Computed values

The reaction Mo(NtBu)2(NMe2)* + H2 → MoH(NtBu)2* + HNMe2 on AlN(0001), with NH2 on three in four of the top Al atoms and NH3 on the rest, carrying the product of N-H* + Mo(NtBu)2(NMe2)2 → N-Mo(NtBu)2(NMe2)* + HNMe2 (1.00 nm² cell) was studied in rev-vdW-DF2//r2SCAN+rVV10 (remark: not checked against measurements; the polar slab has an unscreened field; the precursor's own reaction is doubtful; the reference surface relaxed to a lower form), where its transition-state energy referenced to the reactants at infinite separation equals 1.63 eV, its reaction energy from the separated reactants to the adsorbed products equals 0.35 eV, its overall reaction energy, separated reactants to separated products equals 0.75 eV and its energy cost of desorbing the volatile by-product equals 0.40 eV.